1. clean amorphous InGaZnO4 surface, Cl atom (in a molecule with no bond to the surface; bonded to 2 F) of intact adsorbed ClF3, areal coverage of 0.86 per square nanometer: PBEsol ΔSCF on r2SCAN+rVV10 geometries (remark: not checked against measurements; one small patch, and a learned potential made the glass; partly dissociated, with a bond stretched by over 18%; at best metastable, as a reacted form is lower; less sure, as electrons probably drifted into a level that the hole pulls down; a charge-transfer final state, so the main line may lie higher) XPS chemical shift of Cl 2p3/2 vs. Cl bonded to 3 F in ClF3(g) -3.33 eV
2. gaseous MgH(tBu), name: (tert-butyl)hydridomagnesium: PBE0-D3(BJ)//ωB97X-D3(BJ) (remark: not checked against measurements) ionization energy without geometry relaxation 7.72 eV, IP_ad 7.06 eV, adiabatic electron affinity (EA_a) 0.37 eV, anion VDE 0.82 eV
3. bare Co(0001), surface Co atom (bonded to 9 Co, and to O of the adsorbate; 0.2 Å above the adsorbate-free surface's top heavy atom) beside intact adsorbed HCOOH, coverage 1.19 per nm²: r2SCAN ΔSCF on r2SCAN+rVV10 geometries (remark: its calibration, in a metal, may not carry over; about the mean of a spin-split line) binding energy Eb of the cobalt 2p3/2 level with respect to the Fermi energy after calibration to one experimental line 778.28 eV
4. SiClCH2CHCH2(ads) → CH2CHCH2(ads) + SiCl(ads) on RhSi(011) with Si termination, MnP structure type, axes b < a < c: rev-vdW-DF2 (remark: not checked against measurements) surface reaction energy ΔE, each adsorbate in its own cell 0.26 eV
5. tetragonal (P42/nmc) Hf0.5Zr0.5O2 with Sc on 12.5% of the cation sites and compensating vacancies on 3.12% of the O sites, clamped to the polar phase's (111) plane at +2% biaxial strain, in its own lowest orientation, one quasi-random Hf14Zr14Sc4O62 cell: r2SCAN+rVV10 (remark: the tetragonal cell is distorted, and is tetragonal only on average) effective CN of Sc 6.1, mean bond length of scandium atoms 2.135 Å, effective CN of Hf 6.7, mean bond length of hafnium atoms 2.136 Å, effective CN of Zr 6.4, mean bond length of zirconium atoms 2.144 Å
6. CH3F_ad → CH3_ad + F_ad on IrSi (011) (Si-terminated, axes b < a < c): RPBE//rev-vdW-DF2 (remark: not checked against measurements) surface reaction energy ΔE, each adsorbate in its own cell -2.65 eV
7. acac_ad + H2O2_ad → Hacac_ad + OOH_ad on the (111) surface of Rh, Hacac: acetylacetone (enol), acac: acetylacetonate: harmonic transition-state theory on RPBE//rev-vdW-DF2 (remark: the path may rise further; only an estimate, as no saddle converged) log10 of the forward rate constant in s⁻¹ at 200 °C, per site at unit coverages 12.1, log10 of the forward rate constant in s⁻¹ at 300 °C, per site at unit coverages 12.1, log10 of the forward rate constant in s⁻¹ at 400 °C, per site at unit coverages 12.1
8. abstraction WF6(g) + CH3(g) → WF5(g) + CH3F(g): PW6B95-D3(BJ)//ωB97X-D3(BJ) (remark: the same calculation in ωB97M-V missed its lab check on transition metals' reaction enthalpies; strong spin-orbit coupling is left out) ΔH of reaction at 298 K 27.5 kJ mol⁻¹
9. isolated Ta atom on substrate-free 1T-PtS2 single layer with a cross-layer S vacancy pair on nearest-neighbour top and bottom sites, adsorption site, 46-atom periodic sheet: r2SCAN+rVV10 energy of the highest occupied state referenced to the atom-side vacuum level -5.35 eV, LUMO energy relative to the vacuum level on the atom's side -4.95 eV
10. Zn_Ge in free-standing puckered monolayer GeSe: r2SCAN+rVV10 (remark: such values missed their lab check) (0/1−) acceptor level above the valence band 1.62 eV, (0/1−) acceptor level below the conduction band -0.01 eV, ε(0/-1) vs. vacuum -3.37 eV
11. AlMeCl2 adsorbed on bare Ge(100), with buckled dimers (p(2×2)), associative (non-dissociative) adsorption at 0.78 nm⁻²: ωB97M-V//r2SCAN+rVV10 (remark: the same calculation in r2SCAN+rVV10 missed its lab check; counts from the monomer, though the vapour can be largely dimers) adsorption energy, defined as E(adsorbate/surface) − E(surface) − E(free adsorbate) -1.79 eV
12. an adlayer of N(CH3)2 on Sc/Si-terminated ScSi(010) (axes c < a < b), 1.16 nm² cell: rev-vdW-DF2 (remark: not checked against measurements) average formation energy per adsorbate at a coverage of 0.9 nm⁻², relative to gas-phase CH4, NH3 and H2 0.72 eV, average formation energy per adsorbate at a coverage of 1.7 nm⁻², relative to gas-phase CH4, NH3 and H2 0.72 eV, average formation energy per adsorbate at a coverage of 2.6 nm⁻², relative to gas-phase CH4, NH3 and H2 0.72 eV, average formation energy per adsorbate at a coverage of 3.4 nm⁻², relative to gas-phase CH4, NH3 and H2 0.71 eV, average formation energy per adsorbate at a coverage of 5.2 nm⁻², relative to gas-phase CH4, NH3 and H2 0.82 eV
13. clean Ru(0001), reaction Hf(NEtMe)4 → C12H31HfN4* + H* (by C-H scission; Hf(NEtMe)4 = tetrakis(ethylmethylamido)hafnium) at a full inhibitor layer of aniline (bound by aniline → C6H6N* + ½ H2; 1.9 per nm²), less one molecule per cell,, 1.57 nm² supercell, gas pressure 10 Pa: transition-state theory on r2SCAN+rVV10 (remark: not checked against measurements; with estimated vibrations) Arrhenius activation energy of the reaction from the adsorbed state at 250 °C 0.54 eV, log10 of the pre-exponential factor for the reaction from the adsorbed state in s⁻¹ at 250 °C 13.1, log10 k_fwd (k_fwd in s⁻¹, adsorbed reactant) at 250 °C 7.9, log10 kr (reverse reaction, kr in s⁻¹) at 250 °C 6.1, log10 of the reaction probability at 250 °C 0.0
14. bare monoclinic HfO2(-111), ordered monolayer of the carboxylic acid C12H24O3 (R-COOH → RCOO* + H*, R = 11-hydroxyundecyl, H* on a surface anion), 4.58 molecules per nm², 2 per cell: BEEF-vdW on rev-vdW-DF2 geometries (remark: not checked against measurements) grafting energy per molecule from the vapour onto the ungrafted surface (favourable when negative) -2.26 eV
15. Hf0.5Zr0.5O2 (polar orthorhombic, No. 29) doped with Gd and Ta on 3.12% and 3.12% of the cation sites respectively, zero external stress, single Hf15Zr15GdTaO64 SQS cell, concerted ferroelectric switching by O migration across the cation layers via Pbcm: DFT-LDA (remark: not checked against measurements) transition-state energy for polarization switching, relative to the initial polar state 144.1 meV per formula unit, energy offset of the reversed-polarization state from the starting state, without dopant migration 0.5 meV per formula unit, spontaneous polarization Ps (half the switched charge along c) 66.7 μC cm⁻²
16. gaseous TiCl3(SMe2), name: trichloro(dimethyl sulfide)titanium: ωB97M-V//ωB97X-D3(BJ) (remark: not checked against measurements) adiabatic electron affinity (EA_a) 1.76 eV